O vacancy with added S near the amorphous Al₂O₃/amorphous InGaZnO₄ interface, 6.4 Å from interface 1 on the amorphous InGaZnO₄ side
functional: HISS
remark: one site in one model; shallow levels aren't counted; its depth differs with its charge
q(EF = E_VBM), a-InGaZnO₄: 3 e
stable defect charge for the Fermi level at the bottom of the conduction band of amorphous InGaZnO₄: 0.00 e

InGaZnO₄ quenched into the amorphous state at 3 K ps⁻¹, Ga atom (neighbours O at 1.87, 1.89 and 1.91 Å; H at 1.56 Å; nearest metal In at 2.91 Å; 1.53 Å from the defect) at an O vacancy holding one H (charge +1; as H on metal; the missing O was bonded to 1 Ga and 2 Zn; nearest metals Ga at 1.5 Å, Zn at 2.0 Å, Zn at 2.6 Å, Ga at 2.9 Å and Ga at 2.9 Å)
functional: LAK ΔSCF on r²SCAN geometries
remark: not checked against measurements; a learned potential made the glass; includes a lasting rearrangement of the glass; without the cell's charged background, about 0.2 eV higher per unit of positive charge
Ga 2p core-level binding energy shift relative to the Ga average in the defect-free film: 0.05 eV

gaseous Ti(NMe2)2, name: bis(dimethylamido)titanium
functional: B2GP-PLYP-D3(BJ)//ωB97X-D3(BJ)
remark: the singlet is spin-contaminated, so the true gap is probably about twice this
E(singlet) − E(triplet): 0.38 eV

the gas-phase reaction VEt4 + NH3 → VEt3(NH2) + C2H6
functional: PBE0-D3(BJ)
imaginary frequency of the transition state (absolute value): 1332 cm^-1
RTS(N-H) for bond breaking: 1.265 Å
RTS(V-C) for bond breaking: 2.292 Å
RTS(C-H) for bond formation: 1.428 Å
RTS(V-N) for bond formation: 2.051 Å

an extra Ir atom in amorphous Mo2C, relaxed from the largest voids, mean over sites
functional: RPBE on r²SCAN geometries
remark: the same calculation in r2SCAN missed its lab check; a learned potential made the glass; other atoms move most in some hops; single hops understate the barrier to diffusion
minimum single-hop barrier: 2.09 eV
E_sol at the saddle point of the easiest hop, referenced to bulk Ir: 2.90 eV

single gas-phase pair of neutral K and Nb atoms, lowest-lying state found, measured from the free-atom dissociation limit
functional: scalar-relativistic ωB97M-V
remark: not checked against measurements
V(r = 0.25 Å): 8367.4 eV
V(r = 0.3 Å): 5522.8 eV
V(r = 0.35 Å): 3851.7 eV
V(r = 0.4 Å): 2674.6 eV
V(r = 0.45 Å): 1906.1 eV
V(r = 0.5 Å): 1403.6 eV

amorphous HfO2 with 6.7 OH per nm², reaction PhSH → SPh* + H* (by S-H scission; PhSH = benzenethiol), 1.19 nm² cell, gas at 10 Pa
functional: transition-state theory on HSE06-D3(BJ)//r²SCAN+rVV10
remark: r2SCAN+rVV10 missed its lab check on sticking probabilities; one patch of a glass that a learned potential made; with estimated vibrations
common logarithm of the forward reaction rate coefficient (per second, from the adsorbed state) at 250 °C: 12.4

reaction Ni(PF3)* → Ni* + PF3* on Ni-terminated δ-Ni2Si(100) (axes b < a < c)
functional: optB88-vdW//rev-vdW-DF2
remark: the same calculation in rev-vdW-DF2 missed its lab check
activation barrier relative to the adsorbed reactant: 0.73 eV

the reaction TiHF* → TiF* + H* on N/Ti-terminated TiN(100)
functional: rev-vdW-DF2
r(Ti···H) of the scissile bond in the transition structure: 4.14 Å
rigid-slab imaginary frequency at the first-order saddle point, given as a positive number: 69 cm^-1
net Bader charge on the adsorbate in the activated complex: -0.13 e
ZPE correction to Ea,fwd: -0.04 eV

oxygen-deficient, yttrium-doped ZrO₂ in the polar Pca21 structure (compensating vacancies on 1.56% of O sites, dopants on 6.25% of cation sites and filling adjacent cation layers one by one along the c axis), stress-free Zr₃₀Y₂O₆₃ cell, monodomain, 1 = long axis, 3 = polarization direction with fluorite as the nonpolar reference
functional: HSE06
remark: not checked against measurements
C44: 76 GPa
C55: 66 GPa
C66: 100 GPa

the reaction SiH3* → SiH2* + H* on Si-terminated NbSi2(10-12)
functional: rev-vdW-DF2
r(Si···H) of the scissile bond in the transition structure: 2.27 Å
rigid-slab imaginary frequency at the first-order saddle point, given as a positive number: 612 cm^-1
net Bader charge on the adsorbate in the activated complex: -0.54 e
ZPE correction to Ea,fwd: -0.11 eV

full-Heusler LuNi₂Sn, structure optimized with r2SCAN
functional: PBEsol
⟨vF⟩: 4.16 ×10⁵ m/s